At the r²SCAN+rVV10 level, triclinic C16H36Ag2N8O8 (P-1) shows an average Ag Bader charge of 0.61 e, an average C Bader charge of 0.67 e, an average O Bader charge of -1.27 e, an average N Bader charge of -1.06 e and an average H Bader charge of 0.18 e.